First-principles data

Al2O3 (amorphous, bare surface), surface Al atom (bonded to 4 O, and to F of the adsorbate; 2.4 Å below the adsorbate-free surface's top heavy atom) beside intact adsorbed HF, adsorption density 0.90 nm⁻²; r2SCAN+rVV10 (remark: one small patch, and a learned potential made the glass; at best metastable, as a reacted form is lower); shortest bond length Al-O 1.77 Å; longest bond length Al-O 1.90 Å; bond length Al-F (to the adsorbate) 2.06 Å